Computed values

InTi₂C MAX phase, (112̄0)-oriented surface, 6.2 Å film
functional: GGA-PBEsol
DOS within ~0.2 eV of EF: 0.861 states/eV per atom

NiCo₂Fe₃ (space group P3̄m1), (112̄0)-oriented surface, 6.0 Å film
functional: r2SCAN+rVV10
DOS within ~0.2 eV of EF: 0.502 states/eV per atom
spin polarization ratio near the Fermi energy: -53.82 %
largest atomic spin magnetic moment: 3.208 Bohr magnetons

Hg₅CdS₅Se (space group P3m1)
functional: GGA-PBEsol
Hill shear modulus: 15.44 GPa
Hill-averaged Young's modulus: 42.56 GPa
c11: 80.33 GPa
c12: 51.36 GPa
c13: 42.35 GPa

chalcopyrite AlAgSe₂, (1 1 0)-oriented surface, 10.4 Å film
functional: PET-OMAD-S (machine-learned potential)
surface energy σ: 0.4 J/m2